| Formula | Symmetry | Functional | Formation energy from the elements [eV per atom] |
|---|---|---|---|
| ordered Hg₀.₂₅Mg₀.₇₅S₀.₂₅Te₀.₇₅ | No. 156 | GGA-PBEsol | -0.8 |